Calculated properties

Formula & Space group & Case & Method & Remark & Result \\
\hline
intermetallic RuIrCu2Al8 & C222 & neutral copper-on-aluminum antisite (next to 11 Al, 2 Cu and 2 Ru), 36-atom supercell & HISS & - & electronic DOS in a window of about ±0.4 eV centered on the Fermi energy 0.275 states/eV per atom \\
magnesium zinc telluride MgZn6Te7 & R3m & neutral missing zinc atom (site 2 of 6), 42-atom supercell & DFT-PBEsol & - & average outward movement of the atoms coordinating the defect site -0.196 Å; maximum atomic displacement in the host lattice 0.346 Å \\
intermetallic Sc5PtAu4 & P4/mmm & titanium replacing scandium (site 2 of 3), 1 out of 20 & PET-OMAD-S (machine-learned potential) & - & substitution energy 1.09 eV \\
zirconium nickel germanide Zr2NiGe2 & C2/m & copper replacing nickel, 1 out of 6 & optB86b-vdW & doubtful: it includes the strain energy of another functional's geometry & substitution energy 0.71 eV \\
intermetallic Nb2MoGa2 & P4/mbm & (1 0 1) surface plane, film thickness 7.8 Å & DFT-PBEsol & - & work function φ 4.10 eV \\
Cd3Zn3TeS3Se2 & Cm & - & DFT-r2SCAN & - & Cd3Zn3S4Se2–Cd3Zn3Te4Se2 mixing energy (Cm endmembers as reference) 9.596 meV/atom \\
AlBiTaNbO8 & P2 & - & DFT-PBEsol & - & V/N 11.8 Å³/atom \\
Li4Ge2S5O & Cm & - & DFT-PBEsol & - & V/N 17.8 Å³/atom \\
PbSn3S4 & Pm & neutral Pb interstitial, 32-atom cell, from the pure elements & DFT-HSE06 & doubtful: it includes the strain energy of another functional's geometry & E_form 3.36 eV \\
Cs4KCuO2Se & P4/mmm & I substituting for Se, 1 in 4 & DFT-r2SCAN & - & lattice parameter a 5.983 Å; length of lattice vector c 8.792 Å; average distance from the impurity site to the 12 nearest atoms 4.116 Å; change in cell volume per atom 1.606 % \\
AuInTe2 & Pccm & - & DFT (LDA) & - & reciprocal of the direction-averaged inverse hole effective mass 0.643 m_0 \\
Sc2BiSbTe6 & Cm & neutral native scandium interstitial, relative to the pure elements, supercell of 30 atoms & r2SCAN+D3(BJ)-ATM & - & E_form -1.50 eV \\
SrLa2AlO & P2/m & - & DFT-r2SCAN & - & lattice parameter a 5.064 Å; lattice constant b 5.081 Å; length of lattice vector c 5.066 Å \\
potassium gallium hydride KGaH & C2/m & barium replacing potassium, 1 out of 24 & DFT-r2SCAN & doubtful & net spin magnetic moment per cell 0.001 μ_B; highest spin moment of any atom 0.000 μ_B \\
La2SbTe3 & P4/nmm & (1 0 0) surface plane, film thickness 11.1 Å & DFT-PBEsol & - & work function φ 4.52 eV \\
intermetallic Rh2In2Sn & P-3m1 & (10-10) surface plane, film thickness 3.8 Å & HISS+SOC & - & theoretical electronic band gap 0.00 eV \\